Computed values

HSE06 gives Nb on Al's site in Al7BN8 (Cm) (an ordered alloy, on the 4b site with 4 N neighbours at a mean 1.90 Å) a Nb–N nearest-neighbour bond length for charge +2 of 1.84 Å, a Nb dopant offset from the lattice site at q = +2 of 0.12 Å, a Nb–N nearest-neighbour bond length for charge +1 of 1.98 Å, a Nb dopant offset from the lattice site at q = +1 of 0.13 Å, a Nb–N nearest-neighbour bond length for charge 0 of 1.98 Å and a Nb dopant offset from the lattice site at q = 0 of 0.23 Å.